Simulation summary

dissociation of adsorbed SiCl$_2$ into SiCl* and Cl* on the Ni/Si-terminated (111) surface of NiSi at a Cl precoverage of 3.5 nm⁻², surface cell area 1.16 nm² by harmonic transition-state theory on r2SCAN+rVV10//rev-vdW-DF2 (remark: the same calculation in rev-vdW-DF2 missed its lab check on clean surfaces' barriers; the saddle has no imaginary mode on a rigid slab; the surface itself rearranges) → log10 k$_{fwd}$ (s⁻¹) at 200 °C 10.6, log10 k$_{fwd}$ (s⁻¹) at 300 °C 10.9, log10 k$_{fwd}$ (s⁻¹) at 400 °C 11.2, log10 of the backward rate constant in site⁻¹ s⁻¹ at 300 °C and unit coverages 4.6
cation-codoped polar orthorhombic HfO$_2$ containing Al (6.25% of cation sites) and Mo (3.12% of cation sites), zero stress, one Hf$_{29}$Al$_2$MoO$_{64}$ SQS supercell, coherent switching, oxygen moving across the cation planes, Pbcm pathway by HSE06 on r2SCAN+rVV10 geometries → calculated electronic band gap (at the transition state) 3.2 eV
a-In-Ga-O (cation ratio In:Ga = 1:1), O atom (bonded to 2 In and 1 Ga; 3.54 Å from the defect) at an O vacancy holding two H (charge +2; as one H on metal and a hydroxyl; the missing O was bonded to 3 In and 1 Ga; nearest metals In at 2.0 Å, In at 2.2 Å, Ga at 2.4 Å, In at 2.8 Å and In at 3.8 Å) by r2SCAN (remark: not checked against measurements; a learned potential made the glass; without the cell's charged background, about 0.2 eV higher per unit of positive charge; with the core hole its sign may differ) → ΔE$_B$(O 1s, initial state) with respect to the pristine-film O average 0.10 eV, ΔE$_B$(O 1s, initial state) with respect to the same site in the defect-free cell 0.13 eV
otherwise H-terminated InN(0001)-(2×2) with N adatoms, reaction C2H5* → C2H5(g) (desorption of a radical) at a surface N adatom, H adsorbed on a neighbouring In atom, 1.30 nm² slab cell by r2SCAN+rVV10 (remark: not checked against measurements) → desorption energy (E$_{des}$) 3.70 eV
4H-SiC (P63mc), Ga on Si's site next to interstitial C, in its lowest form at each charge by r2SCAN (remark: not checked against measurements) → relaxation volume of the defect with charge 0 15.0 Å³, rate of change of formation energy with (001) in-plane biaxial tensile strain at charge 0 -453 meV/%, lowest slope of formation energy vs. tensile strain among defect orientations, uniaxial stress along [100], charge 0 -309 meV/%, dE_f/dε for uniaxial stress ∥ [100] (ε > 0 in tension, q = 0, max. over orientations) -117 meV/%
amorphous Ga-Zn oxide (Ga:Zn = 1:1), O atom (bonded to 3 Ga at 1.84 to 1.98 Å), defect-free, quenched sample 4 by r2SCAN (remark: such values missed their lab check; a learned potential made the glass) → electric quadrupole coupling constant C_Q of the O-17 nucleus 5.11 MHz, EFG tensor asymmetry 0.48
one Br atom on free-standing graphene with a divacancy whose 4 rim atoms each carry one H by r2SCAN+rVV10 (remark: the atom probably desorbs more easily than it passes) → ZPVE correction to the penetration barrier from the adsorption site 0.01 eV
reaction cyclo[CCCHCHCH]* → CHCHCCCH* on Co/Si-terminated CoSi(100) precovered with 16.2 Si per nm², surface cell area 1.17 nm² by r2SCAN+rVV10//rev-vdW-DF2 (remark: the same calculation in rev-vdW-DF2 missed its lab check on clean surfaces' barriers; the surface itself rearranges; the layer rearranges into a lower form than its reference; the barrier may be far too high, as the path may not begin at the reactant's lowest pose; the layer is metastable; the slab's lower magnetic state isn't used) → transition-state energy relative to the adsorbed reactant 2.57 eV